Calculated properties

orthorhombic Sr2SnBi2 (Immm); r2SCAN+rVV10, for its lowest face; surface energy γ 0.54 J/m²; Φ 3.49 eV